compound & symmetry & case & theory & remark & result & experiment \\
\hline
tetragonal Co2NiCuAl4 & P4/mmm & neutral vacancy on the cobalt sublattice, 32-atom cell & r2SCAN & - & average DOS within approximately ±0.4 eV of the Fermi level 0.317 states/eV per atom; near-E_F spin polarization -4.99 %; net μ_spin per cell 6.966 μB; maximum spin magnetic moment on a single atom 1.134 μB & - \\
ZrAu2 & I4/mmm & (100) surface, 3.5 Å film & BEEF-vdW & doubtful: it includes the strain energy of another functional's geometry & γ_surf 1.51 J m-2 & - \\
Ba2SrReO6 & C2/m & (010) surface, 11.9 Å film & r2SCAN & - & average DOS within approximately ±0.2 eV of the Fermi level 0.577 states/eV per atom & - \\
hexagonal Sc3Zn4Si2 & P-62m & - & MS2 & doubtful: it includes the strain energy of another functional's geometry & formation energy -0.55 eV/atom & - \\
tetragonal CaRhGeSi2 & I4mm & neutral vacancy on the germanium sublattice, 25-atom cell & r2SCAN & - & average DOS within approximately ±0.4 eV of the Fermi level 0.389 states/eV per atom & - \\
Hf2Zr4PtAu3Ni2Al6 & Cm & - & r2SCAN & - & calculated density 9.477 g/cm³; mean nearest-neighbour distance 2.618 Å; unit cell dimension a 13.44 Å; length of lattice vector b 7.962 Å; cell parameter along the c axis 6.775 Å; interaxial angle β in the conventional cell 120.2 degrees & - \\
rhombohedral MgZn6O7 & R3 & neutral hydrogen at an interstitial site, 28-atom cell, from the pure elements & PBEsol & - & formation energy 1.13 eV & - \\
rhombohedral Ba8RhPt3 & R-3m & neutral vacancy on the barium sublattice (next to 2 Pt and 1 Rh), 24-atom cell & r2SCAN & - & average DOS within approximately ±0.4 eV of the Fermi level 0.620 states/eV per atom & - \\
rhombohedral Ta3WO6 & R3 & titanium-on-tantalum substitution (site 3 of 3), 1 in 12 & PBEsol & - & substitution energy -1.87 eV & - \\
(11-20) trigonal BaMgAsH surface & P3m1 & 9.0 Å film & LDA & - & VBM depth below vacuum 4.36 eV & - \\
orthorhombic ordered PbTe0.5Se0.5 & Pmma & - & r2SCAN & - & E_mix (ref. PbTe and PbSe, both Cmcm) 33.78 meV/atom & - \\
(001) monoclinic Ba8AuIn2 surface & C2/m & 22.7 Å film & GAM & doubtful: the cells may differ in a second way, such as a distortion that only some of them made, so their differences needn't come from the stated change & WF 2.27 eV & - \\
(101) tetragonal TaSn2 surface & I4/mcm & 8.6 Å film & optB88-vdW & - & average DOS within approximately ±0.2 eV of the Fermi level 0.529 states/eV per atom & - \\
LaPt2B2C & I4/mmm & (100) surface, 3.8 Å film & PBEsol & - & theoretical band gap 0.00 eV & bulk LaPt2B2C (LuNi2B2C type, I4/mmm): band gap 0 eV (a metal, no gap) \\
(100) orthorhombic GaAlNAs surface & Pmn21 & 5.2 Å film & r2SCAN & - & electron affinity (EA) 4.10 eV & - \\
tetragonal Zn4SSePoTe & I-4 & - & TASK & - & hole effective mass m_h* harmonically averaged over directions 0.277 m0 & - \\